First-principles data

- rhombohedral AgScTe$_{2}$ [R$\bar{3}$m, no. 166]: r²SCAN+rVV10 computed direct band gap with SOC 0.85 eV
- trigonal PbInSbBr$_{6}$ [P$\bar{3}$1c, no. 163]: r²SCAN+rVV10 computed direct band gap with SOC 1.40 eV
- tetragonal Li$_{2}$AgAuI$_{4}$ [I$\bar{4}$2m, no. 121]: r²SCAN+rVV10 computed direct band gap with SOC 2.03 eV
- monoclinic PtN$_{2}$S$_{2}$ [C2/m, no. 12]: r²SCAN+rVV10 computed direct band gap with SOC 2.04 eV
- triclinic MgAuO$_{2}$ [P$\bar{1}$, no. 2]: r2SCAN computed direct band gap with SOC 1.38 eV
- K2Sr2TeO6 [C2/m]: r2SCAN computed direct band gap with SOC 3.01 eV
- monoclinic CsTlHgSe$_{2}$ [P2/c, no. 13]: r²SCAN+rVV10 computed direct band gap with SOC 1.42 eV
- AgBiOSe [Pca21]: r2SCAN computed direct band gap with SOC 1.00 eV
- rhombohedral CsSn$_{2}$(AsO$_{4}$)$_{3}$ [R$\bar{3}$c, no. 167]: r2SCAN computed direct band gap with SOC 3.09 eV
- triclinic C$_{18}$H$_{32}$N$_{8}$O$_{6}$PtS$_{4}$ [P$\bar{1}$, no. 2]: r²SCAN+rVV10 computed direct band gap with SOC 1.44 eV
- orthorhombic H$_{2}$Te$_{2}$O$_{3}$F$_{4}$ [Fdd2, no. 43]: r²SCAN+rVV10 computed direct band gap with SOC 5.06 eV
- Hg2WBr8 [P-1]: r²SCAN+rVV10 computed direct band gap with SOC 0.58 eV